Simulation summary

Calculations on tetragonal N₁₁Y₉ (P4/mmm) with r²SCAN yield a weighted surface energy of the Wulff shape of 0.34 J/m^2, a surface area fraction of the dominant form on the equilibrium crystal shape of 77 %, a flatness of the equilibrium crystal habit of 6.75, an elongation of the crystal's equilibrium form of 1, an equilibrium morphology sphericity of 0.52 and a formation energy of a 5-nanometer particle of -1.625 eV per atom.
With r²SCAN, we obtain for Cd2Ti4N3 (P-3m1) a weighted surface energy of the Wulff shape of 1.07 J/m^2, a surface area fraction of the dominant form on the equilibrium crystal shape of 43 %, a flatness of the equilibrium crystal habit of 1.86, an elongation of the crystal's equilibrium form of 1, an equilibrium morphology sphericity of 0.81 and a formation energy of a 5-nanometer particle of -1.233 eV per atom.
Calculations on hexagonal CLi₂Si₃Ti₃ (P6₃/mcm) (face: (0 0 1)) with r²SCAN yield a weighted surface energy of the Wulff shape of 1.46 J/m^2, a surface area fraction of the dominant form on the equilibrium crystal shape of 57 %, a flatness of the equilibrium crystal habit of 1, an elongation of the crystal's equilibrium form of 1.12, an equilibrium morphology sphericity of 0.93 and a formation energy of a 5-nanometer particle of -0.404 eV per atom.
With r2SCAN+rVV10, we obtain for monoclinic AsP₃ (P2₁/m) a weighted surface energy of the Wulff shape of 0.41 J/m^2, a surface area fraction of the dominant form on the equilibrium crystal shape of 56 %, a flatness of the equilibrium crystal habit of 3.16, an elongation of the crystal's equilibrium form of 1.07, an equilibrium morphology sphericity of 0.72 and a formation energy of a 5-nanometer particle of 0.119 eV per atom.
Calculations on tetragonal KN₆Sr₃ (P4/nmm) with r2SCAN+rVV10 yield a weighted surface energy of the Wulff shape of 0.30 J/m^2, a surface area fraction of the dominant form on the equilibrium crystal shape of 53 %, a flatness of the equilibrium crystal habit of 2.35, an elongation of the crystal's equilibrium form of 1, an equilibrium morphology sphericity of 0.75 and a formation energy of a 5-nanometer particle of -0.558 eV per atom.
Calculations on hcp Ag (P6₃/mmc) with r2SCAN+rVV10 yield a weighted surface energy of the Wulff shape of 1.26 J/m^2, a surface area fraction of the dominant form on the equilibrium crystal shape of 31 %, a flatness of the equilibrium crystal habit of 1, an elongation of the crystal's equilibrium form of 1.02, an equilibrium morphology sphericity of 0.97 and a formation energy of a 5-nanometer particle of 0.171 eV per atom. As measured, Ag (Fm-3m) has a mean surface energy of 1.14 J/m².
With r²SCAN, we obtain for orthorhombic BaO₃Pt (Pnma) a weighted surface energy of the Wulff shape of 0.74 J/m^2, a surface area fraction of the dominant form on the equilibrium crystal shape of 55 %, a flatness of the equilibrium crystal habit of 1.11, an elongation of the crystal's equilibrium form of 3, an equilibrium morphology sphericity of 0.80 and a formation energy of a 5-nanometer particle of -1.631 eV per atom.
Calculations on rhombohedral As₃₀HgSn₁₀ (R3̄m) with r2SCAN+rVV10 (remark: with most of the surface rearranged) yield a weighted surface energy of the Wulff shape of 0.41 J/m^2, a surface area fraction of the dominant form on the equilibrium crystal shape of 47 %, a flatness of the equilibrium crystal habit of 2.23, an elongation of the crystal's equilibrium form of 1, an equilibrium morphology sphericity of 0.81 and a formation energy of a 5-nanometer particle of 0.064 eV per atom.
Calculations on trigonal N₂Zn₃ (P3̄m1) with r²SCAN yield a weighted surface energy of the Wulff shape of 0.56 J/m^2, a surface area fraction of the dominant form on the equilibrium crystal shape of 56 %, a flatness of the equilibrium crystal habit of 2.43, an elongation of the crystal's equilibrium form of 1, an equilibrium morphology sphericity of 0.76 and a formation energy of a 5-nanometer particle of 0.085 eV per atom.
Calculations on trigonal C₆Li₂N₂Ta₇ (P3̄m1) with r²SCAN yield a weighted surface energy of the Wulff shape of 0.76 J/m^2, a surface area fraction of the dominant form on the equilibrium crystal shape of 65 %, a flatness of the equilibrium crystal habit of 4.75, an elongation of the crystal's equilibrium form of 1, an equilibrium morphology sphericity of 0.59 and a formation energy of a 5-nanometer particle of -0.687 eV per atom.
With r²SCAN, we obtain for monoclinic BaLaPd₂ (P2₁/m) a weighted surface energy of the Wulff shape of 0.60 J/m^2, a surface area fraction of the dominant form on the equilibrium crystal shape of 28 %, a flatness of the equilibrium crystal habit of 1.13, an elongation of the crystal's equilibrium form of 1.2, an equilibrium morphology sphericity of 0.89 and a formation energy of a 5-nanometer particle of -0.579 eV per atom.
Calculations on Ca4Pd3C12 (P-3m1) with r²SCAN yield a weighted surface energy of the Wulff shape of 0.76 J/m^2, a surface area fraction of the dominant form on the equilibrium crystal shape of 61 % and an elongation of the crystal's equilibrium form of 1.
With r2SCAN+rVV10, we obtain for rhombohedral BO₃Y (R3̄c) a weighted surface energy of the Wulff shape of 1.15 J/m^2, a surface area fraction of the dominant form on the equilibrium crystal shape of 72 %, a flatness of the equilibrium crystal habit of 1.22, an elongation of the crystal's equilibrium form of 1, an equilibrium morphology sphericity of 0.89 and a formation energy of a 5-nanometer particle of -3.273 eV per atom.
With r2SCAN+rVV10, we obtain for orthorhombic As₂CdSn (Pbam) (face: (0 2 1)) a weighted surface energy of the Wulff shape of 0.51 J/m^2, a surface area fraction of the dominant form on the equilibrium crystal shape of 38 %, a flatness of the equilibrium crystal habit of 1.73, an elongation of the crystal's equilibrium form of 1.01, an equilibrium morphology sphericity of 0.87 and a formation energy of a 5-nanometer particle of 0.000 eV per atom.
Calculations on Ti5GeC2N2 (R-3m) with r²SCAN yield a weighted surface energy of the Wulff shape of 1.52 J/m^2, a surface area fraction of the dominant form on the equilibrium crystal shape of 97 %, a flatness of the equilibrium crystal habit of 1, an elongation of the crystal's equilibrium form of 1.09, an equilibrium morphology sphericity of 0.82 and a formation energy of a 5-nanometer particle of -1.170 eV per atom.
Calculations on trigonal Na₂O₉Ti₄ (P3̄c1) (face: (0 0 1)) with r²SCAN yield a weighted surface energy of the Wulff shape of 0.72 J/m^2, a surface area fraction of the dominant form on the equilibrium crystal shape of 42 %, a flatness of the equilibrium crystal habit of 2.2, an elongation of the crystal's equilibrium form of 1, an equilibrium morphology sphericity of 0.83 and a formation energy of a 5-nanometer particle of -3.001 eV per atom.
Calculations on rhombohedral In₅N₄ (R3m) with r2SCAN+rVV10 (remark: with most of the surface rearranged) yield a weighted surface energy of the Wulff shape of 1.09 J/m^2, a surface area fraction of the dominant form on the equilibrium crystal shape of 48 %, a flatness of the equilibrium crystal habit of 1.72, an elongation of the crystal's equilibrium form of 1, an equilibrium morphology sphericity of 0.84 and a formation energy of a 5-nanometer particle of 0.060 eV per atom.
With r²SCAN, we obtain for trigonal Hf₁₁N₁₂ (P3̄m1) a weighted surface energy of the Wulff shape of 0.62 J/m^2, a surface area fraction of the dominant form on the equilibrium crystal shape of 77 %, a flatness of the equilibrium crystal habit of 6.52, an elongation of the crystal's equilibrium form of 1, an equilibrium morphology sphericity of 0.53 and a formation energy of a 5-nanometer particle of -1.720 eV per atom.
Calculations on tetragonal ordered Cs₀.₂₅Na₀.₇₅InTe₂ (P4/mcc) with r2SCAN+rVV10 yield a weighted surface energy of the Wulff shape of 0.31 J/m^2, a surface area fraction of the dominant form on the equilibrium crystal shape of 34 %, a flatness of the equilibrium crystal habit of 1, an elongation of the crystal's equilibrium form of 2.14, an equilibrium morphology sphericity of 0.88 and a formation energy of a 5-nanometer particle of -0.683 eV per atom.
Calculations on tetragonal B₄Ba (I4/mmm) with r2SCAN+rVV10 yield a weighted surface energy of the Wulff shape of 0.86 J/m^2, a surface area fraction of the dominant form on the equilibrium crystal shape of 64 %, a flatness of the equilibrium crystal habit of 4.06, an elongation of the crystal's equilibrium form of 1, an equilibrium morphology sphericity of 0.68 and a formation energy of a 5-nanometer particle of -0.287 eV per atom.
Calculations on tetragonal ordered K₀.₅Na₀.₅YZrO₄ (P4̄2₁m) with r²SCAN yield a weighted surface energy of the Wulff shape of 0.60 J/m^2, a surface area fraction of the dominant form on the equilibrium crystal shape of 62 %, a flatness of the equilibrium crystal habit of 3.51, an elongation of the crystal's equilibrium form of 1, an equilibrium morphology sphericity of 0.71 and a formation energy of a 5-nanometer particle of -3.233 eV per atom.
With r²SCAN, we obtain for cubic Hf₃N₄Sc (Pm3̄m) (face: (5 1 1)) a weighted surface energy of the Wulff shape of 1.63 J/m^2, a surface area fraction of the dominant form on the equilibrium crystal shape of 98 %, a flatness of the equilibrium crystal habit of 1, an elongation of the crystal's equilibrium form of 1, an equilibrium morphology sphericity of 0.81 and a formation energy of a 5-nanometer particle of -1.833 eV per atom.
Calculations on monoclinic Nb₈O₁₆RbSr₃ (P2₁/m) with r²SCAN yield a weighted surface energy of the Wulff shape of 0.90 J/m^2, a surface area fraction of the dominant form on the equilibrium crystal shape of 59 %, a flatness of the equilibrium crystal habit of 2.87, an elongation of the crystal's equilibrium form of 1.02, an equilibrium morphology sphericity of 0.74 and a formation energy of a 5-nanometer particle of -2.689 eV per atom.
With r2SCAN+rVV10, we obtain for orthorhombic Cs₂HfO₃ (Cmcm) a weighted surface energy of the Wulff shape of 0.55 J/m^2, a surface area fraction of the dominant form on the equilibrium crystal shape of 42 %, a flatness of the equilibrium crystal habit of 1.06, an elongation of the crystal's equilibrium form of 1.65, an equilibrium morphology sphericity of 0.91 and a formation energy of a 5-nanometer particle of -2.666 eV per atom.
With r²SCAN, we obtain for tetragonal Li₄O₅U (I4/m) (face: (0 0 1)) a weighted surface energy of the Wulff shape of 0.63 J/m^2, a surface area fraction of the dominant form on the equilibrium crystal shape of 66 %, a flatness of the equilibrium crystal habit of 1, an elongation of the crystal's equilibrium form of 1.12, an equilibrium morphology sphericity of 0.83 and a formation energy of a 5-nanometer particle of -2.655 eV per atom.
With r²SCAN, we obtain for Hf11Sn2N10 (P-6m2) a weighted surface energy of the Wulff shape of 0.76 J/m^2, a surface area fraction of the dominant form on the equilibrium crystal shape of 71 %, a flatness of the equilibrium crystal habit of 5.41, an elongation of the crystal's equilibrium form of 1, an equilibrium morphology sphericity of 0.60 and a formation energy of a 5-nanometer particle of -1.522 eV per atom.
Calculations on cubic Al₄Ga₆Ge₃P₁₆Zn₃ (P4̄3n) with r2SCAN+rVV10 yield a weighted surface energy of the Wulff shape of 1.10 J/m^2, a surface area fraction of the dominant form on the equilibrium crystal shape of 93 %, a flatness of the equilibrium crystal habit of 1, an elongation of the crystal's equilibrium form of 1, an equilibrium morphology sphericity of 0.92 and a formation energy of a 5-nanometer particle of -0.296 eV per atom.
Calculations on tetragonal Li₄Rb₂S₈SbV (P4̄2m) with r2SCAN+rVV10 yield a weighted surface energy of the Wulff shape of 0.37 J/m^2, a flatness of the equilibrium crystal habit of 1, an elongation of the crystal's equilibrium form of 1.09, an equilibrium morphology sphericity of 0.94 and a formation energy of a 5-nanometer particle of -1.074 eV per atom.
Calculations on rhombohedral Ba₅O₁₅Ru₄ (R3̄m) with r²SCAN yield a weighted surface energy of the Wulff shape of 0.55 J/m^2, a flatness of the equilibrium crystal habit of 1.37, an elongation of the crystal's equilibrium form of 1 and a formation energy of a 5-nanometer particle of -1.995 eV per atom.
With r²SCAN, we obtain for tetragonal GeMgSr (P4/nmm) a weighted surface energy of the Wulff shape of 0.67 J/m^2, a surface area fraction of the dominant form on the equilibrium crystal shape of 37 %, a flatness of the equilibrium crystal habit of 1.74, an elongation of the crystal's equilibrium form of 1, an equilibrium morphology sphericity of 0.88 and a formation energy of a 5-nanometer particle of -0.491 eV per atom.
With r²SCAN, we obtain for B2 ZrRu (Pm-3m) a weighted surface energy of the Wulff shape of 2.35 J/m^2, a surface area fraction of the dominant form on the equilibrium crystal shape of 45 %, a flatness of the equilibrium crystal habit of 1, an elongation of the crystal's equilibrium form of 1, an equilibrium morphology sphericity of 0.97 and a formation energy of a 5-nanometer particle of -0.406 eV per atom.
Calculations on rhombohedral KS₄Sc₃ (R3̄m) with r2SCAN+rVV10 yield a weighted surface energy of the Wulff shape of 0.63 J/m^2, a flatness of the equilibrium crystal habit of 1.11, an elongation of the crystal's equilibrium form of 1, an equilibrium morphology sphericity of 0.83 and a formation energy of a 5-nanometer particle of -1.988 eV per atom.